Computed values

At the r2SCAN meta-GGA level, Sc substituting for Hf (site 2 of 2) in Hf2ZrVN4 (space group R3m) (1 in 8) (remark: doubtful: the cells may be in different spin or electronic states, so their differences needn't come from the stated change) shows a net spin moment of the cell of 5.1 μB. At the DFT-LDA level, the neutral point defect V_Al in trigonal Zr3CoAl3Sn2 intermetallic (space group P31m) (27-atom simulation cell) shows a net spin moment of the cell of 0.000 μB and a largest spin moment on one atom of 0.000 μB. At the rVV10 level, Ag substituting for Pd in PdSe2O5 (space group C2/c) (1 in 4) shows a net spin moment of the cell of 1 μB and a largest spin moment on one atom of 0.404 μB. According to r2SCAN+rVV10, the point defect Sb_Sn in orthorhombic Ag2FeSnSe4 (silver iron tin selenide) (space group Pmn21) (sublattice concentration 1/4) (remark: doubtful: the moment doesn't fit the electron count, so bands are partly filled on this k-mesh) has a net spin moment of the cell of 0.853 μB and a largest spin moment on one atom of 3.455 μB.